DFT results

1. PdBaP(112̄0) surface in P6̄m2, #187, 4.2 Å thick film: DFT-HSE06 calculated band gap 0.00 eV
2. anti-ReO3 Cu₃N, point defect Cr_{Cu}, 2.08% Cr substitution: DFT-r2SCAN lattice parameter a 3.794 Å, mean distance between the dopant and its 2 nearest neighbours 2.018 Å, atomic volume change ΔΩ/Ω0 0.459 %
3. Ga₂Rh₃V in P4/mmm, #123, point defect Zn_{Ga}, site fraction 1/8: MACE-MPA-0 (machine-learned potential) energy of substitution 0.28 eV
4. Al₃PdRh₂Zr₃ in P6̄2m, #189: SevenNet-l3i5 (machine-learned potential) mean atomic volume 17.6 Å³ per atom
5. V₂Sc(101) surface in I4/mmm, #139, 9.0 Å thick film: PET-MAD-S 1.6 (machine-learned potential) E_surf 2.03 J/m^2
6. BiSn₅Se₆(010) surface in C2/m, #12, 6.2 Å thick film: vdW-DF-C09 calculated band gap 0.00 eV
7. AlLaGe₂ in P3̄m1, #164: SevenNet-0 (machine-learned potential) heat of formation -0.58 eV per atom
8. Hg₂GeSe₄ in I4̄, #82: DFT-HSE06 calculated widest DOS gap near the Fermi level EF 1.289 eV, calculated gap between the highest occupied and lowest unoccupied levels 1.289 eV [experiment: band gap = 1.17 eV (low-temperature tetragonal)]
9. NbTa₂C₃ in P3̄m1, #164: PET-OMAD-S (machine-learned potential) lowest Γ-point phonon frequency excluding acoustic modes (imaginary reported as negative) 87.26 1/cm
10. Ni₂RuW₂Si₄(112̄0) surface in P3m1, #156, 5.9 Å thick film: HISS (remark: doubtful: it includes the strain energy of another functional's geometry) E_surf 2.12 J/m^2
11. Zn₆AgPd₂(101̄0) surface in P6̄2m, #189, 19.2 Å thick film: HISS DOS near EF (about ±0.2 eV) 0.237 states/eV per atom
12. ScSe in P-6m2: DFT-r2SCAN lattice parameter a 3.666 Å, cell length c 3.547 Å
13. La5Sn2O12 in C2/m: r2SCAN+SOC DOS near EF (about ±0.4 eV) 0.846 states/eV per atom
14. NiCo₄, thin (110)-oriented layer, around 8 Å thick, {210} surface in the parent cubic setting, substitutional Fe on the outermost Co sites: DFT-PBEsol DOS near EF (about ±0.2 eV) 1.125 states/eV per atom, spin polarisation in the vicinity of the Fermi level -66.18 %, maximum local spin moment 2.939 μ_B
15. Sc₂YH₃I₆ in Cm, #8: optB86b-vdW calculated band gap 2.13 eV
16. Ba2SrCl6 in P-62m, I substituting for Cl (12-fold site), 1 in 36: DFT-PBEsol energy of substitution 1.59 eV
17. TaZr₂Se₆ in C2/m, #12: mBEEF DOS near EF (about ±0.2 eV) 0.325 states/eV per atom
18. MgNiO3 in Pnma, (100) surface, 10.2 Å film: DFT-r2SCAN calculated Eg (direct) 0.153 eV
19. Al₂TaTi₅C₄ in P3̄m1, #164, neutral point defect V_{Ti} (site 3 of 3), simulation box of 48 atoms: r2SCAN+SOC DOS near EF (about ±0.4 eV) 0.353 states/eV per atom
20. Pd₂CaSb in Pnma, #62, point defect Ba_{Ca}, site fraction 1/8: DFT-HSE06 energy of substitution 0.22 eV
21. LaZn2As2 in P-3m1: DFT-r2SCAN DOS near EF (about ±0.2 eV) 0.363 states/eV per atom
22. Zn₂Pd₈P in P4/mmm, #123, point defect Cd_{Zn}, site fraction 1/8: vdW-DF3-opt1 (remark: doubtful: it includes the strain energy of another functional's geometry) energy of substitution 0.17 eV
23. Zn₂Hg₂CdSe₅ in I4̄m2, #119: HISS calculated band gap 1.28 eV
24. PbClBr in Pnma, #62: SOGGA calculated band gap 3.30 eV
25. Co₃CuY₂Ge₄ in P4̄m2, #115, neutral point defect Cu_{Co} (4-fold site), simulation box of 30 atoms: DFT-r2SCAN DOS near EF (about ±0.4 eV) 0.579 states/eV per atom, spin polarisation in the vicinity of the Fermi level -6.29 %, total magnetization of the cell 2.443 μ_B, maximum local spin moment 1.524 μ_B
26. Pb₄SSe₃ in C2/m, #12: SCAN (remark: doubtful) hole effective mass (harmonic mean over directions) 0.135 m0
27. CuClI(010) surface in P1̄, #2, 11.7 Å thick film: DFT (LDA) electron work function 6.45 eV
28. Ti2V2Si2C in Cm: DFT-r2SCAN calculated density 4.747 g/cm3, mean nearest-neighbour (NN) spacing 2.164 Å, lattice parameter a 10.02 Å, unit-cell edge length b 2.983 Å, cell length c 7.237 Å, interaxial angle β in the conventional cell 120.7 °
29. Sr₅Si₂As in Fmmm, #69: DFT-r2SCAN DOS near EF (about ±0.4 eV) 0.308 states/eV per atom
30. chalcopyrite ZnSiP2 in I-42d, Pb substituting for Si, 1 in 8: PBEsol+D3 (remark: doubtful: it includes the strain energy of another functional's geometry) energy of substitution 1.77 eV
31. Na₃Rb₂Br₅(010) surface in C2/m, #12, 8.9 Å thick film: r2SCAN+D3(BJ)-ATM ionization potential (IP) 5.71 eV
32. CdFe₂Mn₂Ta in C2, #5: MACE-MPA-0 (machine-learned potential) energy relative to the composition-weighted average of TaFe₄Cd and TaMn₄Cd in their F4̄3m forms 41.99 meV atom⁻¹